Na2ZnHfO4 (C2/m) | PBEsol | enthalpy of formation: -2.29 eV per atom
CoNi3GeSi3 (Imm2) | PBEsol | enthalpy of formation: -0.49 eV per atom
Hf4TaVNb2N8 (Fmm2) | MACE-MPA-0 (machine-learned potential) | enthalpy of formation: -1.42 eV per atom
In$_4$Al$_2$B$_2$Sb$_7$As (#38) | MACE-MPA-0 (machine-learned potential) | enthalpy of formation: 0.08 eV per atom
Hg$_2$ZnTe$_3$ (#44) | PBE | enthalpy of formation: -0.26 eV per atom
Al$_4$As$_3$P (#215) | PET-MAD-S 1.6 (machine-learned potential) | enthalpy of formation: -0.64 eV per atom
MgPt$_2$Al (#4) | rev-vdW-DF2 (remark: doubtful: it includes the strain energy of another functional's geometry) | enthalpy of formation: -0.83 eV per atom
Na$_2$CdPb (#216) | r²SCAN (remark: doubtful: it includes the strain energy of another functional's geometry) | enthalpy of formation: -0.22 eV per atom
Fe$_2$SeTe (#187) | SevenNet-l3i5 (machine-learned potential) | enthalpy of formation: -0.06 eV per atom
InAlPSb (#160) | revPBE (remark: doubtful: it includes the strain energy of another functional's geometry) | enthalpy of formation: -0.18 eV per atom
YNbPd (#107) | PET-OMat-S (machine-learned potential) | enthalpy of formation: -0.20 eV per atom
AgMnPO$_4$ (#2) | r²SCAN | enthalpy of formation: -1.96 eV per atom
PtSSe (#11), two-dimensional structure, 1 layer | LDA | enthalpy of formation: -0.36 eV per atom
PdNi$_3$Ge$_2$Si$_2$ (#6) | PBE | enthalpy of formation: -0.41 eV per atom
Cs$_4$Sb$_3$As$_2$P (#8) | r²SCAN (remark: doubtful: it includes the strain energy of another functional's geometry) | enthalpy of formation: -0.53 eV per atom
LaYGeI$_2$ (#160), two-dimensional structure, 1 layer | revPBE (remark: doubtful: it includes the strain energy of another functional's geometry) | enthalpy of formation: -1.28 eV per atom